Calculated properties

According to HSE06, a (1 1 -2)-oriented potassium hydroxide surface (P2_1/c) (top layer H, then O, from the bulk band edges) has an ionization energy of 5.2 eV.
According to r2SCAN+rVV10, a (0 0 1)-oriented Ba3Al2P4 surface (Pnma) (top layer Ba, then P, from the bulk band edges) has an ionization energy of 3.0 eV.
According to r2SCAN+rVV10, a (1 0 -3)-oriented C9H4MnN2O4 surface (P2_1/c) (top layer O (out of C3ONH), then H (out of COH2), C (out of MnC2ON), CH (out of C2OH), CO (out of C2OH), MnCON (out of MnC2ON), COH (out of COH2), C3ONH, 2 C, C3NH (out of C3ONH) and COH2, from the bulk band edges) has an ionization energy of 5.8 eV.
At the r2SCAN level, a (1 0 -1)-oriented Ga4NbO8 surface (C2/m) (top layer O, then Ga, O and Ga, from the bulk band edges) shows an ionization energy of 4.3 eV.
At the r2SCAN level, the (101) surface of HgBeS2 (I-42d) (ending in half a plane of S over Hg, from the bulk band edges) shows an ionization energy of 6.6 eV.
At the r2SCAN level, a (11-20)-oriented glaserite-type Cs3NaMo2O8 surface (top layer 2 O, then Cs3NaMo2O4, from the bulk band edges) shows an ionization energy of 7.0 eV.
According to r2SCAN+rVV10, a (0 1 3)-oriented Ba4TeSe2S surface (Imma) (top layer a half-occupied layer of Ba, then Se3S, from the bulk band edges) has an ionization energy of 3.8 eV.
According to HSE06, a (1 0 0)-oriented SRO surface (Cm) (top layer Ru, then Sr, from the bulk band edges) has an ionization energy of 5.0 eV.